Computed values

[PET-OMat-S (machine-learned potential)] ZnPbTi₄N₂ in P6̄m2, cobalt substituting for titanium (site 2 of 2), substitution level 1/16 (remark: doubtful: it includes the strain energy of another functional's geometry): substitution energy E_sub = 2.22 eV
[rev-vdW-DF2] SnSiBi₂Te₆ in P31m: enthalpy of mixing ΔH_mix from the P3̄1m end members SnBiTe₃ and SiBiTe₃ = 6.751 meV/atom